First-principles data

Q: What does HSE06 give for Re on Ga's site in InGaZnO4 (P2/m) (Ga and Zn ordered in rows, charge +1, spin 3/2, about C1 symmetry, nucleus: In with 6 O at 2.13 to 2.25 Å, 3.7 Å from the atom with the most spin) (remark: the isotropic part lacks core polarization)?
A: The principal ¹¹⁵In hyperfine value (smallest in size) is 25.8 MHz, the principal ¹¹⁵In hyperfine value (middle in size) is 25.9 MHz and the principal ¹¹⁵In hyperfine value (largest in size) is 30.1 MHz.

Q: What does HSE06 give for Rh incorporated on the In sublattice in bixbyite diindium trioxide (Ia-3, no. 206) (charge +1, spin 1/2, on the In site with 6 O at a mean 2.18 Å, about Ci symmetry, nucleus: In with 6 O at 2.11 to 2.29 Å, 3.34 Å from the atom with the most spin, mean of 2 alike) (remark: the isotropic part lacks core polarization)?
A: The principal ¹¹⁵In hyperfine value (smallest in size) is 67.9 MHz, the principal ¹¹⁵In hyperfine value (middle in size) is 70.3 MHz and the principal ¹¹⁵In hyperfine value (largest in size) is 88.6 MHz.

Task: estimate the HSE06 result for Cd incorporated on the In sublattice complexed with Cd incorporated on the In sublattice in zinc-blende indium monophosphide (F-43m, no. 216) (charge -1, spin 1/2, about C2v symmetry, nucleus: In with 4 P at 2.55 to 2.57 Å, 6.4 Å from the atom with the most spin, mean of 2 alike) (remark: probably depends on the cell's size; rough, as it's sensitive to the k-mesh; the isotropic part lacks core polarization).
Answer: principal ¹¹⁵In hyperfine value (smallest in size) -23.7 MHz, principal ¹¹⁵In hyperfine value (middle in size) -42.0 MHz and principal ¹¹⁵In hyperfine value (largest in size) -43.2 MHz